Formula	Space group	Functional	Electron effective mass m* [m_e]
RbNaCdO2	C2/c	r2SCAN	0.34